First-principles data

MACE-MPA-0 (machine-learned potential) gives CuGaSr [P4/nmm] an E_form of -0.31 eV per atom.
SCAN gives AlSnTe3 [P-31m] (remark: doubtful: it includes the strain energy of another functional's geometry) an E_form of -0.24 eV per atom.
AM05 gives B2CdGeO6 [R-3] a calculated minimum direct band gap of 3.923 eV.
DFT (r2SCAN) predicts that Ag2BaS2 [I4/mmm] has an isotropic shear modulus μ (Hill approximation) of 23.57 GPa, a modulus of elasticity (Hill average) of 62.40 GPa, a c11 of 105.5 GPa, a c12 of 35.03 GPa and a c13 of 38.69 GPa.